Calculated properties

With PET-OMat-S (machine-learned potential), we obtain for Ru3CuAl4 (space group Cmmm) a lowest optical phonon at the zone centre (negative if imaginary) of 125.5 cm⁻¹.